Crystal  Symmetry  System  experiment  Method  Result
ScInGaAlO6  R3  -  -  DFT-PBEsol  length of lattice vector a 5.169 Å; lattice constant c 13.75 Å
rhombohedral Y2Pt2SiTe  #160  -  -  DFT-PBEsol  length of lattice vector a 4.529 Å; lattice constant c 22.50 Å
orthorhombic intermetallic Pd4Au3Ag2In3  #44  substitutional Hg on the In site (next to 3 Ag, 4 Au and 5 Pd), x_Hg = 16.7%  -  DFT-r2SCAN  length of lattice vector a 4.130 Å; b 12.48 Å; lattice constant c 8.003 Å; average distance from the impurity site to the 12 nearest atoms 2.911 Å; volume change per atom 0.025 %
tetragonal ordered Sc0.5In0.5N  #123  -  -  DFT-r2SCAN  length of lattice vector a 3.238 Å; lattice constant c 4.623 Å; crystal density 6.432 g/cm3; average distance from each atom to its closest neighbor 2.290 Å; shortest nearest-neighbor distance 2.290 Å
MnGeO3 ilmenite  -  substitutional In on the Ge site, 1/8 substitution  -  DFT-PBEsol  length of lattice vector a 5.069 Å; lattice constant c 14.25 Å; average distance from the impurity site to the 6 nearest atoms 2.141 Å; volume change per atom 1.010 %
tetragonal indium arsenide InAs  #119  substitutional S on the As site, biaxial ε∥ = -3% on (001), doping level 1/16  -  DFT-PBEsol  length of lattice vector a 4.175 Å; lattice constant c 6.314 Å; average distance from the impurity site to the 4 nearest atoms 2.627 Å; volume change per atom 0.390 %
cubic ordered Zn0.25Cd0.75O  #215  substitutional Mg on the Zn site, 1/4 substitution  -  DFT-r2SCAN  length of lattice vector a 4.954 Å; average distance from the impurity site to the 4 nearest atoms 1.977 Å; volume change per atom -0.011 %
L21 AuAgZn2  -  -  a = 6.294 Å (L2_1 Cu2MnAl type, slow cooled to room temperature)  DFT-PBEsol  length of lattice vector a 6.241 Å; crystal density 11.90 g/cm3; average distance from each atom to its closest neighbor 2.703 Å; shortest nearest-neighbor distance 2.703 Å
InGa2AlO6  R3  Sn substituting for Ga (site 2 of 2), 1 in 8  -  DFT-PBE  length of lattice vector a 5.179 Å; lattice constant c 13.92 Å; average distance from the impurity site to the 6 nearest atoms 2.117 Å; volume change per atom 3.131 %
hexagonal niobium sulfide NbS  #187  substitutional Ta on the Nb site, x_Ta = 5.56%  -  DFT-r2SCAN  length of lattice vector a 3.297 Å; lattice constant c 3.311 Å; average distance from the impurity site to the 6 nearest atoms 2.513 Å; volume change per atom -0.076 %
trigonal InAlSeTe  #156  -  -  rev-vdW-DF2  length of lattice vector a 4.056 Å; lattice constant c 17.12 Å
half-Heusler NiMnSb  F-43m  Ge substituting for Sb, 12.5% Ge  -  DFT-PBEsol  length of lattice vector a 5.780 Å; average distance from the impurity site to the 4 nearest atoms 2.447 Å; volume change per atom -2.015 %